Task: estimate the DFT (LDA) result for Ga4ScYN6 (Cm) ((100) in-plane biaxial strain of +0.8%).
Answer: electron effective mass 0.45 electron masses